Computed values

| compound | symmetry | theory | result |
|---|---|---|---|
| Rb$_4$AuO$_4$ | I4/m | r²SCAN | occupation n_4p per Rb atom 5.9; VBM-referenced center of mass of the occupied Rb 4p partial DOS -10.49 eV; occupation n_5d per Au atom 8.6; VBM-referenced center of mass of the occupied Au 5d partial DOS -4.84 eV; occupation n_2p per O atom 5.1; VBM-referenced center of mass of the occupied O 2p partial DOS -1.65 eV |
| K$_2$Ni(NO$_3$)$_4$ | Cc | r²SCAN+U | occupation n_2p per O atom 4.5; VBM-referenced center of mass of the occupied O 2p partial DOS -3.44 eV |
| K3LuSb2O6 | P-3m1 | r²SCAN | occupation n_5s per Sb atom 1.3; VBM-referenced center of mass of the occupied Sb 5s partial DOS -6.54 eV; occupation n_5p per Sb atom 1.8; VBM-referenced center of mass of the occupied Sb 5p partial DOS -3.23 eV; occupation n_2p per O atom 5.1; VBM-referenced center of mass of the occupied O 2p partial DOS -2.22 eV |
| Cu(SCN)$_2$ | P$\bar{1}$ | r²SCAN+rVV10 | occupation n_3d per Cu atom 9.4; VBM-referenced center of mass of the occupied Cu 3d partial DOS -2.56 eV; occupation n_2p per C atom 2.1; VBM-referenced center of mass of the occupied C 2p partial DOS -4.62 eV; occupation n_2p per N atom 3.8; VBM-referenced center of mass of the occupied N 2p partial DOS -4.52 eV |
| BaAuScTe2Se | Cmcm | r²SCAN+rVV10 | occupation n_5s per Te atom 1.8; VBM-referenced center of mass of the occupied Te 5s partial DOS -11.29 eV; occupation n_5p per Te atom 4.9; VBM-referenced center of mass of the occupied Te 5p partial DOS -2.75 eV; occupation n_4p per Se atom 5.0; VBM-referenced center of mass of the occupied Se 4p partial DOS -3.35 eV |
| Sr2GeAs2 | P21/c | r²SCAN+rVV10 | occupation n_4s per Ge atom 1.4; VBM-referenced center of mass of the occupied Ge 4s partial DOS -8.89 eV; occupation n_4p per Ge atom 2.8; occupation n_4s per As atom 1.7; VBM-referenced center of mass of the occupied As 4s partial DOS -10.04 eV; occupation n_4p per As atom 4.4 |
| ordered In$_{0.4}$Ga$_{0.4}$Al$_{0.2}$ | P4/mbm | r²SCAN | occupation n_4p per Ga atom 2.1; Ga 4p-band center vs. E$_F$ (occupied states) -3.85 eV; occupation n_3p per Al atom 1.8; Al 3p-band center vs. E$_F$ (occupied states) -3.88 eV |
| La$_2$Au$_2$Sn | Immm | r²SCAN | occupation n_5d per La atom 2.2; La 5d-band center vs. E$_F$ (occupied states) -2.38 eV; occupation n_4f per La atom 0.2; La 4f-band center vs. E$_F$ (occupied states) -2.06 eV; occupation n_5d per Au atom 9.6; Au 5d-band center vs. E$_F$ (occupied states) -5.10 eV |
| Sr$_3$LaMn$_4$O$_{12}$ | Pmm2 | r²SCAN+U | occupation n_2p per O atom 5.1; O 2p-band center vs. E$_F$ (occupied states) -3.17 eV |
| K$_3$Gd$_3$P$_4$S$_{16}$ | C2/c | r²SCAN+rVV10 | occupation n_3p per S atom 4.6; VBM-referenced center of mass of the occupied S 3p partial DOS -2.16 eV |
| Tl2NpO2F4 | C2/m | r²SCAN+U | occupation n_6s per Tl atom 1.8; VBM-referenced center of mass of the occupied Tl 6s partial DOS -2.02 eV; occupation n_6p per Tl atom 0.4; VBM-referenced center of mass of the occupied Tl 6p partial DOS -3.26 eV; occupation n_6d per Np atom 1.6; VBM-referenced center of mass of the occupied Np 6d partial DOS -3.64 eV |
| Cs$_3$Ag$_2$HgF$_9$ | P$\bar{3}$m1 | r²SCAN | occupation n_2p per F atom 5.7; F 2p-band center vs. E$_F$ (occupied states) -3.30 eV |